Simulation summary

- SiH₂CH₃* dissociation into CH₃* and SiH₂* on Ru(0001): harmonic transition-state theory on r2SCAN+rVV10//rev-vdW-DF2 (remark: the same calculation in rev-vdW-DF2 missed its lab check on barriers; a bond is so stretched that an adsorbate may be little more than its pieces; the barrier may be far too high, as the path may not begin at the reactant's lowest pose) log10 of the forward rate constant in s⁻¹ (200 °C) 0.1, log10 of the forward rate constant in s⁻¹ (300 °C) 2.2, log10 of the forward rate constant in s⁻¹ (400 °C) 3.7